Computed values

Formula & Symmetry & Case & Method & Work function [eV] & measured \\
\hline
Sc$_4$PtAg$_2$In(01$\bar{1}$2) slab & R$\bar{3}$m & terminated by Ag over Sc & r²SCAN & 3.09 & - \\
Ca$_5$AuZn$_2$(101) slab & I4/mcm & terminated by half a plane of Ca over Ca and Zn & r²SCAN & 2.76 & - \\
Ba$_8$NiPdAu$_2$(001) slab & P2/m & terminated by 2 Ba over NiPd & r²SCAN & 2.16 & - \\
BiPdTe & P213 & (100) surface, ending in BiTe over 2 Pd & r²SCAN+rVV10 & 4.53 & - \\
ZrIr$_2$(311) slab & Fd$\bar{3}$m & terminated by Zr over 3 Ir & r²SCAN & 4.22 & - \\
Ba$_8$Ni$_6$N$_7$(11$\bar{1}$) slab & C2/c & terminated by Ni (out of BaNi) over half a plane of Ba, Ba (out of BaNi) and N & r²SCAN & 2.27 & - \\
Ti$_3$ZnO(130) slab & Cmcm & terminated by Zn over 3 Ti & r²SCAN & 3.86 & - \\
SrSn(001) slab & Cmcm & terminated by SrSn over SrSn & r²SCAN & 3.37 & - \\
Sr$_3$In$_{11}$(011) slab & Immm & terminated by half a plane of In over In and Sr & r²SCAN & 3.81 & - \\
AlB2-type YSi$_2$(10$\bar{1}$1) slab & - & terminated by Si over Y & r²SCAN & 4.07 & YSi2 (phase not stated): work function = 3.48 eV (thermionic emission) \\
YFeNi$_4$(010) slab & Cmmm & terminated by Ni over 2 Ni & r²SCAN & 4.83 & - \\
Zr2VMo3 & R-3m & (0001) surface, ending in half a plane of V over Zr & r²SCAN & 2.94 & - \\
InV$_2$O$_5$(001) slab & Cmcm & terminated by half a plane of InO over O & r²SCAN & 5.09 & - \\
NbO(110) slab & Pm$\bar{3}$m & terminated by Nb$_2$O$_2$ over NbO & r²SCAN & 3.21 & - \\
Ba$_3$Pt$_4$Al$_4$(001) slab & Cmcm & terminated by Pt over 2 Ba & r²SCAN & 2.34 & - \\
Cr$_8$P$_5$(011) slab & Amm2 & terminated by P over Cr & r²SCAN & 4.56 & - \\
Al$_4$IrNiSc$_2$ & Amm2, orthorhombic & (100) surface plane, top layer Al, then ScIr & r²SCAN & 3.94 & - \\
phi-Mn$_3$Al$_{10}$(10$\bar{1}$1) slab & - & terminated by 2 Al (out of 3 Al) over Mn$_2$Al, 3 Al and 2 Al & r²SCAN & 4.33 & - \\
HoCo2Ge2 & I4/mmm & (101) surface, ending in Co over Ge & r²SCAN & 4.67 & - \\
NiIrCuGa(111) slab & F$\bar{4}$3m & terminated by half a plane of Ni over Ga & r²SCAN & 4.67 & - \\
YPtP(10$\bar{1}$0) slab & P$\bar{6}$m2 & terminated by Pt over Y & r²SCAN & 4.40 & - \\
ScCuSi & P-62m & (0001) surface, ending in Cu3Si2 over Sc3Si & r²SCAN & 4.92 & - \\
V$_5$SiC$_2$(101) slab & I4/mcm & terminated by V over C & r²SCAN & 3.55 & - \\
La5ZnTe4 & I4/m & (310) surface, ending in La5ZnTe4 over La5ZnTe4 & r²SCAN+rVV10 & 3.04 & - \\